Computed values

- tetragonal Sc₃Si (P4₂/n): r2SCAN meta-GGA (remark: the magnetic order is undecided) largest atomic magnetic moment 0.28 μ_B, μ0M 0.17 T, magnitude of the spin polarisation of the Fermi-level density of states 3 %, E(lowest non-FM order) − E(FM) 0.0 meV per magnetic atom